crystal, space group, functional, result
Rb₂AuRhI₆, P2₁/c, r2SCAN+rVV10, mass density 5.76 g/cm³; energy relative to competing phases 77 meV per atom; cohesive energy 2.77 eV/atom
ScNi₂Ga, P6₃/mmc, PBE, mass density 6.57 g/cm³; energy relative to competing phases 4 meV per atom; cohesive energy 4.64 eV/atom; density of states at the Fermi level 0.77 per eV per atom
LiNiVF₆, P4₂nm, r2SCAN, mass density 3.96 g/cm³; energy relative to competing phases -9 meV per atom; cohesive energy 4.73 eV/atom
K₄Mn₃FeTe₈, C2, r2SCAN, mass density 4.36 g/cm³; energy relative to competing phases 123 meV per atom; cohesive energy 2.93 eV/atom; density of states at the Fermi level 0.42 per eV per atom